Calculated properties

GaSb (F-43m) at 6.25% Mg occupancy of the Ga site (1.1×10²¹ Mg atoms per cm³), ordered neutral dopants, r2SCAN+rVV10 lattice parameters of the pristine host, spin-orbit coupling neglected
functional: HSE06 on r2SCAN geometries
remark: not checked against measurements
E$_{VBM}$ − E$_{F}$ of the pure host at equal hole concentration with a homogeneous compensating background charge: 0.388 eV

substoichiometric antipolar Pbca Hf$_{0.5}$Zr$_{0.5}$O$_{2}$ missing 3.12% of its oxygen atoms, with the vacancies uncompensated, polar-phase (111) in-plane lattice, ε$_{∥}$ = +2%, this phase in its lowest-energy epitaxial orientation, single quasirandom Hf$_{16}$Zr$_{16}$O$_{62}$ supercell
functional: r2SCAN+rVV10
Bader charge of Hf (average): 2.72 e
Bader charge of Zr (average): 2.55 e
Bader charge of O (average): -1.36 e

(V_O + 2H) defect near the interface of Al$_{2}$SiO$_{5}$ with the GaN(0001) substrate, amorphous Al$_{2}$SiO$_{5}$ on GaN(0001) (Ga face), interface no. 1, 0.8 Å from the interface into the Al$_{2}$SiO$_{5}$
functional: r2SCAN
remark: one site in one model; a metastable level in HSE06; the passivant doesn't stay bonded at the defect; its depth differs with its charge; the same calculation in HSE06 missed its lab check
defect transition level (+4/+3) above E$_{V}$ of GaN: 1.52 eV

the reaction MoOCl4* → MoCl4* + O* on Mo(321) precovered with 7.2 CO per nm², 1.11 nm² cell
functional: harmonic transition-state theory on rev-vdW-DF2
remark: this method missed its lab check on clean surfaces' barriers; the saddle has no imaginary mode on a rigid slab; the layer rearranges into a higher form than its reference, and a lower one may exist; any barrier to entering the layer is left out; may be too fast, as any rise to the separated fragments isn't counted; further bonds break past the saddle
base-10 logarithm of the reaction probability per incident gas molecule at 300 °C, if not blocked by the layer: 0.0

magnesia (Fm$\bar{3}$m, no. 225), complex of the magnesium vacancy and a nitrogen dopant on an oxygen site, charge -1, S = 1, approximately C2v symmetry
functional: r2SCAN on HSE06 geometries
remark: such values missed their lab check; not corrected for spin contamination; values under 150 MHz may be the supercell's
axial ZFS D$_{SS}$ from the spin-spin interaction alone: 40137 MHz
spin-spin ZFS parameter abs(E$_{SS}$): 79 MHz

HfO2 (Pca21), W on Hf's site, net spin 0 μB at charge +2 and 1 μB at charge +1
functional: HSE06
remark: such barriers missed their lab check, and real ones can be far lower
nonradiative electron capture barrier in the Marcus approximation, charge state +2 before capture: 1.15 eV
height of the crossing point above the initial-state minimum in the configuration coordinate diagram, hole capture at q = +1: 1.24 eV
Marcus barrier for valence-band hole capture by the +1 charge state: 1.05 eV

wurtzite zinc(II) oxide (P6$_{3}$mc, no. 186), complex of the zinc vacancy and a lithium dopant on a zinc site, charge -1, spin 1, about C1 symmetry, nucleus: Zn with 4 O at 1.95 to 1.97 Å, 1.97 Å from the atom with the most spin, the lower in isotropic coupling's size of 2 such
functional: PBEsol on HSE06 geometries
remark: the isotropic part lacks core polarization
isotropic hyperfine coupling constant of ⁶⁷Zn: -10.5 MHz
Zn-67 anisotropic HFCC A$_{dip}$ (A∥ = A$_{iso}$ + 2A_dip): 1.48 MHz

clean α-Al$_{2}$O$_{3}$(0001), etch step Cl2(g) → Cl (on 1 Al) + Cl (on 1 O), with the surface's O-Al formed (Cl2 breaking its Cl-Cl bond), simulation cell with a 1.37 nm² cross-section parallel to the surface
functional: r2SCAN+rVV10
zero-point energy contribution to the activation energy from the adsorbed state: -0.01 eV
ΔZPE‡ (separated reactants → TS): 0.01 eV
zero-point correction to the adsorption energy before reaction: 0.02 eV
ZPE(product) − ZPE(separated reactants): 0.03 eV

non-crystalline In–Ga–Zn oxide with [In]:[Ga]:[Zn] = 3:2:1, O atom (bonded to 2 Ga and 2 Zn; to 2 Ga and 1 Zn without the defect; 2.42 Å from the defect) at interstitial H (charge -1; as H on metal; nearest metals Ga at 1.7 Å, Zn at 1.7 Å, Ga at 2.4 Å, In at 2.9 Å and In at 2.9 Å)
functional: LAK on r2SCAN geometries
remark: such values missed their lab check; a learned potential made the glass; usually not the lowest form at this charge; the sign means little, as η is near 1
oxygen-17 quadrupolar coupling C_Q: 3.72 MHz

clean Rh(111) single-crystal surface, ordered monolayer of the amine C8H19N (R-NH2 → RNH2*, R = octyl), surface density 5.36 molecules per nm², 1 in each cell
functional: rev-vdW-DF2
remark: this kind of calculation missed its lab check
monolayer thickness (top atom of the uncoated surface to top atom of the molecules, excluding H): 12.2 Å

monoclinic gallia, gold at an interstitial site
functional: r2SCAN
Au–O nearest-neighbour bond length for charge -1: 2.30 Å

atomic S at the stepped Ir(211) surface, S at its most stable site, 1.4 atoms/nm²
functional: rev-vdW-DF2
vibrational wavenumber of S in the frozen host (lowest of its three modes): 196 1/cm
median of the three sulfur vibration frequencies in the rigid-lattice approximation: 254 1/cm
highest of the three S normal-mode frequencies in a rigid host: 364 1/cm